the titanium molybdenum nitride TiMoN (space group I4₁md, #109) was studied in DFT (PBEsol), where its average DOS within approximately ±0.2 eV of the Fermi level equals 0.818 states/eV per atom, its Hill shear modulus equals 89.99 GPa, its Hill Young's modulus E_H equals 234.1 GPa, its elastic stiffness coefficient c11 equals 452.0 GPa, its elastic stiffness coefficient c12 equals 208.9 GPa and its elastic stiffness coefficient c13 equals 135.1 GPa.
Within DFT (PBE), the (112̄0) surface plane of niobium carbide Nb₂C (space group P3̄m1, #164) (6.3 Å film) is found to have an average DOS within approximately ±0.2 eV of the Fermi level of 0.880 states/eV per atom.
Within DFT-LDA, a freestanding sheet of niobium tungsten selenide NbWSe₄ (space group Pmn2₁, #31) (2 layers) is found to have an average DOS within approximately ±0.2 eV of the Fermi level of 0.402 states/eV per atom.
rutile VO₂ (space group P4₂/mnm, #136) was studied in DFT (PBE), where its average DOS within approximately ±0.2 eV of the Fermi level equals 0.511 states/eV per atom, its spin polarisation near the Fermi level equals 96.63 % and its maximum site-projected spin moment equals 1.051 μ_B.
A sheet of ZrSnSe4 (space group P2/m) (3 layers) was studied in r2SCAN meta-GGA, where its average DOS within approximately ±0.2 eV of the Fermi level equals 0.173 states/eV per atom.
The (010) surface of NbMn (space group Cmmm) (4.5 Å film) was studied in DFT (PBE), where its average DOS within approximately ±0.2 eV of the Fermi level equals 1.120 states/eV per atom, its spin polarisation near the Fermi level equals -34.07 % and its maximum site-projected spin moment equals 1.228 μ_B.
A (111)-oriented film of Cu (about 10 Å thick) was studied in revPBE, where its average DOS within approximately ±0.2 eV of the Fermi level equals 0.326 states/eV per atom.
Within revPBE, the (110) surface plane of CoFe intermetallic (space group Pm3̄m, #221) (3.9 Å film) is found to have an average DOS within approximately ±0.2 eV of the Fermi level of 0.572 states/eV per atom, a spin polarisation near the Fermi level of -42.86 % and a maximum site-projected spin moment of 2.763 μ_B.
The (10-11) surface of Sn4As3 (space group R-3m) (10.6 Å film) was studied in PBE+D3(BJ), where its average DOS within approximately ±0.2 eV of the Fermi level equals 0.368 states/eV per atom.
the niobium bismuth chloride NbBiCl (space group P3m1, #156) was studied in DFT-LDA, where its average DOS within approximately ±0.2 eV of the Fermi level equals 0.566 states/eV per atom and its average Fermi velocity equals 4.182 10⁵ m/s.
The (001) surface of SrPtSi (space group P213) (12.9 Å film) was studied in DFT (PBEsol), where its average DOS within approximately ±0.2 eV of the Fermi level equals 0.450 states/eV per atom.
Within PBE+U, CuSnO2 (space group P4mm) is found to have an average DOS within approximately ±0.2 eV of the Fermi level of 0.460 states/eV per atom and an average Fermi velocity of 3.239 10⁵ m/s.
Within r2SCAN+rVV10, the (001) cubic ZrN surface (15.9 Å film) is found to have an average DOS within approximately ±0.2 eV of the Fermi level of 0.338 states/eV per atom.
Within DFT (PBEsol), a (110)-oriented film of CoCuAl₂ intermetallic (about 10 Å thick, with In for the outermost Al) is found to have an average DOS within approximately ±0.2 eV of the Fermi level of 0.532 states/eV per atom.
Within LDA (VWN), a (10-10) film of AuCuSn2 (about 8 Å thick) is found to have an average DOS within approximately ±0.2 eV of the Fermi level of 0.607 states/eV per atom.
the (100) TiGeSb surface (space group P4/nmm, #129) (3.7 Å film) was studied in DFT (PBE), where its average DOS within approximately ±0.2 eV of the Fermi level equals 0.854 states/eV per atom.